Computed values

According to r2SCAN, an O atom (bonded to 1 Ga and 3 Zn; 3.32 Å from the defect) at an O vacancy (charge +2; the missing O was bonded to 1 In, 2 Ga and 1 Zn; nearest metals In at 2.3 Å, Zn at 2.3 Å, Ga at 2.4 Å, Ga at 2.7 Å and Ga at 2.9 Å) in glassy InGaZnO₄ (remark: such values missed their lab check; a learned potential made the glass; includes a lasting rearrangement of the glass) has a ¹⁷O quadrupolar coupling constant C_Q of -3.83 MHz and an electric field gradient asymmetry parameter of 0.72.